wurtzite AlN doped with Si (12.5% of cation sites), charge-compensated by cation vacancies (4.17% of cation sites), fully relaxed Al40Si6N48 supercell, one special quasi-random structure | r²SCAN+rVV10 (remark: not checked against measurements) | a-axis lattice parameter: 3.088 Å | cell length c: 4.945 Å
MoCl4* on C2H5-precovered Mo(110), 3.6 C2H5 nm⁻², in-plane cell area 1.12 nm² | rev-vdW-DF2 (remark: it may split as it lands) | shortest bond between an Mo atom of the adsorbate and an Mo atom of the surface: 2.56 Å | d_min(Cl–Mo), adsorbate Cl to surface Mo: 2.53 Å | longest molybdenum-chlorine bond length in the adsorbate: 2.58 Å
gas-phase reaction HfI4 + B(OH)(OSiH3)2 → Hf(OB(OSiH3)2)I3 + HI, second reactant: a molecular model of boron's hydroxyl; surface modeled: silica | ωB97X-D3(BJ) (remark: the new group bends back onto the metal, which a surface may not allow) | entropy change of the reaction at 298 K and 1 bar: -13.1 J/(mol K) | ΔZPVE from reactants to products: -14.6 kJ/mol
aqueous cleavage of the Si-Si bond of SiH(OSiH3)(SiH3)-SiH3 (a cluster model of silicon's native oxide) by water, 3 additional explicit water molecules, pure water, associative mechanism | ωB97M-V/SMD//B3LYP-D4 (remark: this method missed its lab check; the change with temperature is unreliable) | ΔG‡ at 80 °C (maximum rise in G from the reactants or any prior minimum): 115.3 kJ/mol | log10(k_Eyring/s⁻¹) per bond at 80 °C in pure water: -4.2 | ΔG‡ at 160 °C (maximum rise in G from the reactants or any prior minimum): 128.7 kJ/mol | log10(k_Eyring/s⁻¹) per bond at 160 °C in pure water: -2.6
HfNi4P2 (P42/mnm) | DFT-r2SCAN | a-axis length: 6.873 Å | cell length c: 3.530 Å
cubic Cd1 Li2 Pb1 (F-43m, #216), r2SCAN-optimized geometry | LAK + Boltzmann transport with a constant mean free path (remark: not checked against measurements; the lattice has imaginary phonons at 295 K in one or more functionals) | Δρ⊥/ρ0 (orbital, averaged over three axes, Bλ = 100 T·nm): 4.3 % | Δρ⊥/ρ0 (orbital, averaged over three axes, Bλ = 1000 T·nm): 160 % | orbital Δρ/ρ (B ∥ I, three-axis average, Bℓ = 100 T nm): 3.6 % | orbital Δρ/ρ (B ∥ I, three-axis average, Bℓ = 1000 T nm): 66 %
additional Mo atom in organosilicate glass (SiCOH) containing one CH3 group for every three Si, defect charge +2, EF at mid-gap, mean over cells (lowest-energy site in each) | DFT-r2SCAN (remark: not checked against measurements; the glass is a bond-switching model) | dissolution energy relative to bulk Mo: 5.66 eV | E_sol (ref. free Mo atom): 0.05 eV
zincblende SiGe (F-43m, #216), Se_{Si} center, ordered alloy, total magnetic moment 1 μB for q = +1 and 0 μB for q = 0 | DD-r²SCAN (remark: such barriers missed their lab check, and real ones can be far lower) | Marcus barrier height for electron trapping at the defect with charge +1: 1.05 eV
Zr on free-standing graphene with a quadruple vacancy formed by removing one C and its three nearest neighbours, landing site, 68 atoms in the sheet supercell | r²SCAN+rVV10 | work function of the face carrying the atom: 4.20 eV
wurtzite GaN with Li on 12.5% of the cation sites and Ti on 25% of the cation sites, stress-free, one quasi-random Ga30Ti12Li6N48 cell | r²SCAN+rVV10 (remark: not checked against measurements) | ε⊥^S (static, E ⊥ c): 11.43 | ε33^S (static): 16.18
Al at the Σ9 (114)[1-10] symmetric tilt grain boundary in fcc Cu, substituting for Cu, 3.69 solute atoms per nm² | LAK + Landauer transport (remark: the same calculation in r2SCAN missed its lab check on pure metals' clean boundaries; a lower structure may exist; may not be converged) | solute-induced increase in specific grain boundary resistance: 0.085 fΩ m² | RA product: 0.207 fΩ m² | ⟨R⟩, average electron reflection probability: 18.9 % | areal Landauer conductance: 0.9159 ×10¹⁵ S/m²
gas-phase dissociation GaBr3(NHMe2)⁺ → GaBr2(NHMe2) + Br⁺ | ωB97M-V//ωB97X-D3(BJ) (remark: not checked against measurements) | dissociation energy D_0: 6.23 eV